AlBiTeO6 [P312] by r²SCAN+D4, averaged at 300 K → average hole effective mass 0.68 m_e
SnTlCsCl6 [F-43m] by r²SCAN+rVV10, averaged at 300 K → average hole effective mass 2.08 m_e
ThPbSi2O8 [I-4m2] by r²SCAN+rVV10, averaged at 300 K → average hole effective mass 1.78 m_e
melilite-type ZnPb2Si2O7 by r²SCAN, averaged at 300 K → average hole effective mass 4.16 m_e
Sn2SrBr6 [C2/m] by r²SCAN, averaged at 300 K → average hole effective mass 5.40 m_e
gasparite-(La) (lanthanum arsenate) by r²SCAN+rVV10, averaged at 300 K → average hole effective mass 3.55 m_e
delafossite AgScO2 [R-3m] by r²SCAN+rVV10, averaged at 300 K → average hole effective mass 0.90 m_e
ThBi2O4Cl2 [I4/mmm] by r²SCAN+D4, averaged at 300 K → average hole effective mass 1.00 m_e